Computed values

formula	symmetry	method	ρλ along the worst axis [×10⁻¹⁶ Ω m²]
Sc4Te5S	C2/m	r²SCAN+rVV10	104